Simulation summary

| compound | case | theory | remark | result |
|---|---|---|---|---|
| single molybdenum adatom on Cu(100) whose surface layer is a quarter Co | - | RPBE | the same calculation in r2SCAN+rVV10 missed its lab check on metal adatoms; functionals disagree on its spin; the added element's arrangement is assumed | adsorption energy from the free atom (negative if bound) -2.871 eV |
| (431)[-111] Σ13 symmetric tilt GB in CsCl-structured RuAl | - | DFT-r2SCAN | - | radius of the largest interstitial hole, to the nearest nucleus 2.03 Å |
| the reaction N(CH3)2* → CH3NCH2* + H* on Al/Sc-terminated Al3Sc(111) | - | optB88-vdW//rev-vdW-DF2 | not checked against measurements | reaction energy (each species adsorbed separately) -0.45 eV |
| gas-phase reaction Si(CH3)3(N(CH3)2) + Si(OH)2(OSiH3)2 → Si(CH3)3(OSi(OH)(OSiH3)2) + HN(CH3)2 | second reactant: a molecular model of a geminal silanol; surface modeled: silica | transition-state theory with Eckart tunneling on ωB97M-V//ωB97X-D3(BJ) | not checked against measurements | log10 of the rate constant in cm³ molecule⁻¹ s⁻¹ (100 °C, high-pressure limit) -21.2; log10 of the rate constant in cm³ molecule⁻¹ s⁻¹ (200 °C, high-pressure limit) -20.5; log10 of the rate constant in cm³ molecule⁻¹ s⁻¹ (300 °C, high-pressure limit) -20.0; log10 of the rate constant in cm³ molecule⁻¹ s⁻¹ (400 °C, high-pressure limit) -19.7 |